Simulation summary

PET-OMAD-S (machine-learned potential) run on VAu [Cmmm] finished: lowest optical-branch frequency at the BZ center (negative for an imaginary mode) = 35.83 cm⁻¹
PET-MAD-S 1.6 (machine-learned potential) run on inverse perovskite InSc₃N, -2% axial strain in the [111] direction finished: lowest optical-branch frequency at the BZ center (negative for an imaginary mode) = 149.4 cm⁻¹
rev-vdW-DF2 run on ordered Zn₀.₂₅Cd₀.₇₅Te [No. 160] finished: lowest optical-branch frequency at the BZ center (negative for an imaginary mode) = -38.78 cm⁻¹
PBEsol run on beta-tungsten monoboride [No. 63], uniaxial strain ∥ [001]: +1%, transverse dimensions constant finished: lowest optical-branch frequency at the BZ center (negative for an imaginary mode) = 155.0 cm⁻¹
PET-MAD-S 1.6 (machine-learned potential) run on wurtzite indium(III) arsenide [No. 186], -1% axial strain in the [11-20] direction finished: lowest optical-branch frequency at the BZ center (negative for an imaginary mode) = 47.55 cm⁻¹
HSE06 run on Ca3Mg [Pm-3m] finished: lowest optical-branch frequency at the BZ center (negative for an imaginary mode) = 120.7 cm⁻¹
r2SCAN run on Ag3AuTe2 [R32] finished: lowest optical-branch frequency at the BZ center (negative for an imaginary mode) = 14.83 cm⁻¹
PBEsol run on CuZn₂Fe [No. 123] finished: lowest optical-branch frequency at the BZ center (negative for an imaginary mode) = 122.5 cm⁻¹
r2SCAN run on PtSrAs₂ [No. 10] finished: lowest optical-branch frequency at the BZ center (negative for an imaginary mode) = 84.62 cm⁻¹
EAM (force field) run on PtTa [No. 51], +2% axial strain in the [001] direction (remark: doubtful: it relaxed to a cell whose proportions differ from the given one's by over 8%) finished: lowest optical-branch frequency at the BZ center (negative for an imaginary mode) = -66.27 cm⁻¹
HSE06 run on ordered Ba₀.₅Sr₀.₅Ag₂ [No. 71] finished: lowest optical-branch frequency at the BZ center (negative for an imaginary mode) = 14.49 cm⁻¹
GFN1-xTB (tight binding) run on Ag₂TeI₄ [No. 87], -1.6% biaxial strain parallel to (100) finished: lowest optical-branch frequency at the BZ center (negative for an imaginary mode) = 37.59 cm⁻¹